Computed values

threefold-coordinated Ge (three Ge neighbours) with added OH, close to the interface of GeO₂ on Ge(001), 1.5 Å into the Ge from interface 2
functional: DFT (r2SCAN)
remark: one site in one model; the site was built around H, so may be tight; a lower structure may be missing; not checked against measurements
passivation energy relative to molecular O₂ and H₂, EF at Ge mid-gap, negative when exothermic: -3.00 eV
ΔE_rxn for passivation (H₂O in, 1/2 H₂ out, EF at Ge midgap, neg. = exothermic): -0.51 eV